{"compound": "InLuI6", "space_group": "C2", "system": "sheet, 1 ML", "method": "r2SCAN+D3(BJ)", "electron affinity [eV]": 4.53}
{"compound": "Ag4Pt", "space_group": "I4/m", "method": "DFT (PBEsol)", "formation energy [eV per atom]": 0.01}
{"compound": "TiGe3O8", "space_group": "P2/m", "system": "neutral vacant Ti site, supercell of 48 atoms", "method": "r2SCAN+D3(BJ)", "remark": "doubtful: the moment doesn't fit the electron count, so bands are partly filled on this k-mesh", "total spin magnetic moment of the cell [Bohr magnetons]": 3.889, "largest local spin magnetic moment μ_spin [Bohr magnetons]": 0.730}
{"compound": "Cu2ScAlSe4", "space_group": "Fmm2", "method": "DFT (PBEsol)", "V/N [Å³ per atom]": 22.4}
{"compound": "SnYCsCl6", "space_group": "P312", "system": "(11-20) face, t_film = 14.3 Å", "method": "HSE06 hybrid DFT", "VBM depth below vacuum [eV]": 6.87}
{"compound": "AuCo2Hf5", "space_group": "I4/mcm", "system": "neutral Au-on-Co antisite defect, supercell of 32 atoms", "method": "r2SCAN meta-GGA", "density of states N(E) averaged over approximately EF ± 0.4 eV [states/eV per atom]": 0.845}
{"compound": "Ti5Ge3", "space_group": "P63/mcm", "system": "Si substituting for Ge, 1 in 12", "method": "MS0", "density of states N(E) averaged over approximately EF ± 0.4 eV [states/eV per atom]": 0.631}
{"compound": "Ir3TbB2", "space_group": "P6/mmm", "system": "B-site Ga, substituted fraction x = 1/12", "method": "HSE06 hybrid DFT", "density of states N(E) averaged over approximately EF ± 0.4 eV [states/eV per atom]": 0.275, "electron spin polarization in an energy window around EF [%]": -2.54, "total spin magnetic moment of the cell [Bohr magnetons]": 36.53, "largest local spin magnetic moment μ_spin [Bohr magnetons]": 6.051}
{"compound": "ZnAg4La5", "space_group": "P4/mmm", "method": "DFT (PBEsol)", "theoretical bandgap [eV]": 0.00}
{"compound": "Sc6GeTe3S2", "space_group": "C2", "method": "HSE06 hybrid DFT", "V/N [Å³ per atom]": 21.9}
{"compound": "Cs3PS3", "space_group": "R3m", "system": "neutral vacant S site, 28-atom simulation cell, with respect to the elemental phases", "method": "HSE06 hybrid DFT", "energy of formation [eV]": 2.43}
{"compound": "ZnAg2GeS4", "space_group": "Pmn21", "experiment": "ZnAg2GeS4 (phase not stated): formation enthalpy = -0.5816 eV/atom (298.15 K, from equilibrium with GeS, Ge and ZnS, extrapolated from about 500 K, EMF of galvanic cells)", "method": "HSE06 hybrid DFT", "formation energy [eV per atom]": -0.49}